* trigonal ordered Ga0.5Al0.5As0.5Sb0.5 in P3m1: DFT-PBEsol shear modulus (Hill average) 34.12 GPa, Young's modulus (Hill average) 86.23 GPa, elastic constant C11 112.2 GPa, elastic constant C12 40.70 GPa, elastic constant C13 28.23 GPa
* tetragonal TiVO4 in P-421m: MACE-MPA-0 (machine-learned potential) shear modulus (Hill average) 87.42 GPa, Young's modulus (Hill average) 228.4 GPa, elastic constant C11 239.3 GPa, elastic constant C12 137.3 GPa, elastic constant C13 178.5 GPa, elastic constant C33 377.8 GPa